- monoclinic ZrO2, La–Ge defect pair (La_{Zr}–Ge_{Zr}), charge 0, spin 1/2, about C1 symmetry, nucleus: O with 3 Zr at 2.13 to 2.18 Å and 1 O at 2.15 Å, with the most spin: HSE06 (remark: a lower, rearranged state exists) p-projected spin magnetization within the atom's PAW sphere 0.476 electrons
- dissociation step Mo(NH3)I2(ad) → MoI2(ad) + NH3(ad) on β-Mo2N(001) with mixed Mo/N termination: rev-vdW-DF2 (remark: this method missed its lab check; the barrier may be far too high, as the path may not begin at the reactant's lowest pose) activation barrier relative to the adsorbed reactant 0.69 eV
- the reaction cyclo[CH2CH2CH2CHCH]* → cyclo[CH2CH2CHCHCH]* + H* on Ir(100): harmonic transition-state theory on rev-vdW-DF2 (remark: this method missed its lab check on barriers) log10 of the forward rate constant in s⁻¹ at 200 °C 9.7, log10 of the forward rate constant in s⁻¹ at 300 °C 10.3, log10 of the forward rate constant in s⁻¹ at 400 °C 10.7, log10 of the reverse rate constant in s⁻¹ at 300 °C, per site at unit coverages 5.5, log10 of the reactive sticking probability at 300 °C 0.0
- gaseous AlH(SiH3), name: hydrido(silyl)aluminium: binary-encounter-Bethe (BEB) theory on G0W0 levels//ωB97X-D3(BJ) (remark: this method missed its lab check) maximum total EI cross section 9.43 Å²
- wurtzite GaN, vacancy–Cd defect pair (V_{Ga}–Cd_{Ga}), net spin 2 μB at charge 0 and 3 μB at charge -1, in a metastable form at charge 0: DD-r2SCAN (remark: the same atoms are lower as another defect; may be a broken-symmetry spin state; the spin is unsure) offset ΔQ of the potential energy curve minima for charge states 0 and -1 1.80 amu^½ Å, largest shift in atomic position between the relaxed 0 and -1 charge states 0.17 Å
- bare Co(0001), surface Co atom (bonded to 9 Co, and to Cl of the adsorbate; 0.1 Å above the adsorbate-free surface's top heavy atom; one of 6 alike) beside intact adsorbed TiCl4, coverage 1.19 per nm²: PBEsol ΔSCF on r2SCAN+rVV10 geometries (remark: its lab check passed, but had no case like this; about the mean of a spin-split line) Co 2p3/2 CLS relative to the substrate component -0.24 eV
- amorphous multicomponent oxide with In, Ga and Zn cations in a mole ratio of 2:3:1, Zn atom (bonded to 4 O; 2.74 Å from the defect) at an O vacancy holding one H (charge -1; as H on metal; the missing O was bonded to 1 In, 2 Ga and 1 Zn; nearest metals In at 1.6 Å, Ga at 2.0 Å, Ga at 2.1 Å, Zn at 2.7 Å and Ga at 3.5 Å): LAK on r2SCAN geometries (remark: such values missed their lab check; a learned potential made the glass; it may ionize in a larger cell; metals trap two of the electrons, and in HSE06 such forms are almost never as stable as charge +1) ⁶⁷Zn C_Q 48.1 MHz
- Cl_O in amorphous Ga-Zn oxide (Ga:Zn = 2:1), at an O site originally bonded to Ga at 1.83 Å, Ga at 1.84 Å, Zn at 2.02 Å: HSE06 (relaxed in HSE06) (remark: a learned potential made the glass; not checked against measurements; one site in one model; one of its charges may have a lower form; includes a lasting rearrangement of the glass) (-/+) charge transition level below the CBM -0.14 eV
- Si0.5Ge0.5(100)-(2×1), with one F on each dimer atom, etch step (*Ge)(*Si)GeF2 + HF(g) → (*Si)GeF3 + *GeH (HF breaking the Ge-Ge back bond; once the site has reacted with 1 F2), at the Ge that starts bonded to F at 1.72, F at 1.78, Si at 2.40 and Ge at 2.43 Å, whose 2.43 Å bond breaks, 1.22 nm² cell: rev-vdW-DF2//r2SCAN+rVV10 (remark: r2SCAN+rVV10 missed its lab check on barriers; one random arrangement of the alloy) activation energy from the adsorbed state 1.92 eV, energy of the transition state with respect to the infinitely separated reactants 1.44 eV, E_a (reverse) 1.30 eV
- 4-atom Sn cluster adsorbed on Si(111) whose top Si atoms each carry one CH3, unreacted with the surface: r2SCAN+rVV10 (remark: this method missed its lab check) E(heaped or upright) − E(flat-lying) 0.22 eV
- the reaction Ru(Me-amd)2(CO)2* + H* → Ru(Me-amd)(CO)2* + HMe-amd* on Ru/Si-terminated CsCl-type RuSi(110), HMe-amd: N,N'-dimethylacetamidine, Me-amd: N,N'-dimethylacetamidinate: r2SCAN+rVV10//rev-vdW-DF2 (remark: the same calculation in rev-vdW-DF2 missed its lab check; the saddle is only one stage's, and another may be higher; the barrier may be far too high, as the path may not begin at the reactant's lowest pose; DFT didn't follow the whole path) activation energy E_a (reference: reactants adsorbed separately) 0.82 eV
- theta-Al2O3, substitutional Mg impurity at the Al site, charge 0, spin 1/2, on the Al site with 6 O at a mean 1.93 Å, about C1 symmetry, nucleus: O with 3 Al at 1.77 to 1.87 Å, 2.64 Å from the atom with the most spin: HSE06 (remark: HSE06, which gave the structure, may spread the hole too far) a_iso(¹⁷O) -9.44 MHz, ¹⁷O dipolar hyperfine coupling T (A∥ = a_iso + 2T) -9.30 MHz, ¹⁷O quadrupolar coupling constant C_Q 3.82 MHz, η_Q 0.39, integrated spin magnetization in the atom's Voronoi volume 0.051 electrons, spin-up minus spin-down s occupation in the atom's PAW sphere 0.002 electrons
- low-density amorphous SiO2 network, reaction Si-O + H2 → Si-H + H-O of one molecule with one Si-O bond, lowest found in a search over such bonds: rev-vdW-DF2 on r2SCAN+rVV10 geometries (remark: barely checked against measurements; the glass is a bond-switching model; probably about 0.2 eV too low, to judge by coupled cluster on molecules) relative TS energy ΔE_TS (w.r.t. the gas-phase reactant and guest-free glass) 1.94 eV
- protolytic ligand exchange Zr(N(CH3)2)4 + N2H4 → Zr(N(CH3)2)3(NH2NH) + HN(CH3)2 in the gas phase: ωB97X-D3(BJ) r(Zr–N) for the bond formed in the first product 2.06 Å, first-product Mayer bond order for the newly created Zr–N bond 1.05, Hirshfeld charge q(Zr) in the first product 0.65 e, interatomic distance R(H-N) of the newly created bond in the second product 1.01 Å, MBO(H–N) for the new bond in the second product 0.98
- parallel bilayer of H-WTe2 on ZrS2 in AbC AbA stacking, sites lettered from the bottom, anions in capitals, strained to a common lattice: HSE06 on r2SCAN+rVV10 geometries (remark: not checked against measurements; rough, as the gap is nearly or fully closed) calculated band-gap energy 0.03 eV
- SiHI2 adsorbed on Si-terminated MnP-type RhSi(011) (axes b < a < c) precovered with 8.2 I per nm², 1.58 nm² cell: r2SCAN+rVV10//rev-vdW-DF2 (remark: the same calculation in rev-vdW-DF2 missed its lab check on clean surfaces; the layer rearranges into a higher form than its reference, and a lower one may exist; an adsorbed state may be short-lived) ΔΔE_ads vs. clean surface (positive = weaker binding) 3.15 eV